| crystal | case | method | remark | result |
|---|---|---|---|---|
| Cl_Cu at the Al-terminated θ-CuAl₂(001)/O-terminated α-quartz SiO₂(0001) coincidence interface | solute substitution for Cu at a distance of 0.8 Å from the interface plane, one solute per 1.08 nm², 3:5 surface-cell coincidence, 15° rotation, strain on SiO₂ 3.5% and -0.4% | r²SCAN | not checked against measurements; an idealized interface, with no sites tried inside the SiO2; the partner has distorted; a lower structure may exist; the solute relaxes over 1 Å off that site | segregation energy from its most stable form, off the lattice sites beside an empty Cu site, in bulk CuAl2 (negative if bound) -2.82 eV |
| Cl-for-Cu substitution at the (112)[11̄0] symmetric tilt grain boundary in the θ phase CuAl₂ | A = 0.83 nm² per solute | GGA-PBEsol | not checked against measurements; the solute relaxes over 1 Å off that site | segregation energy from its most stable form, off the lattice sites beside an empty Cu site, in bulk CuAl2 (negative if bound) (most stable site) -1.55 eV |